DFT results

According to HSE06 + SOC, electrons in LaSeF (space group P63/mmc) has an absolute Seebeck coefficient S(T = 900 K) at doping level N = 1e+18 cm⁻³ of -511 μV K⁻¹, an absolute Seebeck coefficient S(T = 900 K) at doping level N = 1e+19 cm⁻³ of -315 μV K⁻¹ and an absolute Seebeck coefficient S(T = 900 K) at doping level N = 1e+20 cm⁻³ of -141 μV K⁻¹. According to r2SCAN, lizardite (Mg₃Si₂O₅(OH)₄) (space group P31m) has a refractive index n_⊥ for polarisation normal to c of 1.567 and a n_c of 1.561. Experimentally, Mg3Si2O5(OH)4 (antigorite) has a refractive index of 1.56 (at 589 nm). Experimentally, Mg3Si2O5(OH)4 (chrysotile) has a refractive index of 1.53 (at 589 nm, single value listed). According to r2SCAN, CrB-type YGe (space group Cmcm) has a T_c (μ* = 0.10) of 0.14 K and a T_c (μ* = 0.16) of 0.00 K. At the r2SCAN level, BaNdCuO₂(BO₃) (space group P4bm) (for T = 300 K) shows a cubic-to-harmonic force ratio in percent at classical thermal displacements of 15, a percentage of the inverse lifetime of heat-carrying phonons due to four-phonon collisions of 14 and an off-diagonal contribution to lattice thermal conductivity in percent of 10. According to r2SCAN+rVV10, BeTe (space group R3̄m) (for T = 600 K) has a median v_g (heat carriers, lowest-κ direction) of 1.2 km s⁻¹ and a median relaxation time of heat-carrying phonons along the lowest-κ direction of 34 ps. According to r2SCAN + SOC, holes in Ba2SnSe2S2 (space group P21/m) has a (PF/τ)_max (300 K) of 5.5 ×10¹⁰ W/(m K² s), a (PF/τ)_max (600 K) of 12 ×10¹⁰ W/(m K² s) and a (PF/τ)_max (900 K) of 18 ×10¹⁰ W/(m K² s). At the r2SCAN + SOC level, free holes in BiRuSe (space group P2₁/c) (remark: The undoped crystal's own electrons and holes change the coefficient by 10 μV/K or more up to 10¹⁹ per cm³ at 600 K and up to 10²⁰ at 900 K, and the second set's often at heavier doping and lower temperature too. Those values, of which some even have their sign reversed, hang on the gap, and on giving electrons and holes the same relaxation time. r2SCAN usually makes a gap too narrow. HSE06 gives these bands a gap of 0.80 eV) shows an absolute Seebeck coefficient S(T = 300 K) at doping level N = 1e+18 cm⁻³ of 572 μV K⁻¹, an absolute Seebeck coefficient S(T = 300 K) at doping level N = 1e+19 cm⁻³ of 376 μV K⁻¹, an absolute Seebeck coefficient S(T = 300 K) at doping level N = 1e+20 cm⁻³ of 195 μV K⁻¹ and an absolute Seebeck coefficient S(T = 300 K) at doping level N = 1e+21 cm⁻³ of 83 μV K⁻¹. According to r2SCAN+rVV10, CaSnSe₃ (space group R3̄) (for T = 300 K) has a median mean free path of heat carriers of 31 nm, a median group speed of heat-conducting phonon modes of 1.9 km s⁻¹ and a median relaxation time τ of the heat carriers of 14 ps.